With r2SCAN+D3(BJ), we obtain for ordered Sn$_{0.5}$Ge$_{0.5}$Se$_{2}$ (P$\bar{3}$m1) (+1.2% uniaxial strain along [0001]) a volume of 24.8 Å³ per atom. With rVV10, we obtain for ZrPtSe$_{4}$ (P2/m) a lowest zone-centre optic mode frequency (negative when imaginary) of -106.3 1/cm. Calculations on β-InGaO$_{3}$ (-0.5% uniaxial strain along [010]) with PBEsol yield a length of lattice vector a of 13.03 Å, a b-axis length of 3.217 Å, a cell parameter along the c axis of 6.021 Å, a calculated density of 6.253 g/cm3, a mean distance to the closest neighbouring atom of 1.901 Å and a minimum first-shell coordination distance d$_{min}$ of Ga of 1.829 Å. Calculations on PrZnSbO (P4/nmm) with LDA yield a volume of 19.0 Å³ per atom.